Q: What does PBEsol+DMFT give for ScHf2Fe9 (space group R-3m) (-4.5% uniaxial strain along [0001], other dimensions held)?
A: The largest lasting moment of a d shell in the paramagnet is 1.019 μB, the largest instantaneous moment of a d shell is 1.993 μB and the mass enhancement of the quasiparticles is 2.068.

Task: estimate the PBEsol+DMFT result for BaV4O9 (space group Pmmn).
Answer: largest lasting moment of a d shell in the paramagnet 0.994 μB, largest instantaneous moment of a d shell 1.658 μB and mass enhancement of the quasiparticles 3.653